[hybrid DFT (HSE06)] γ-C2S in #62, temperature: 300: phonon thermal conductivity in the direction of highest conductivity at room temperature from HSE06 Boltzmann transport calculations = 8.30 W m⁻¹ K⁻¹, average isotopically pure lattice thermal conductivity at room temperature (BTE, HSE06) = 7.02 W m⁻¹ K⁻¹, τ_4ph⁻¹/τ_tot⁻¹ for heat-carrying phonons at room temperature (HSE06, Boltzmann equation) = 4.5 %, phonon mean free path at 50% cumulative lattice thermal conductivity at room temperature (BTE, HSE06) = 27.5 nm, HSE06 lattice thermal conductivity in the a direction at room temperature from the phonon BTE = 4.99 W m⁻¹ K⁻¹, lattice contribution to the thermal conductivity along b at room temperature (Boltzmann transport, HSE06 hybrid functional) = 7.40 W m⁻¹ K⁻¹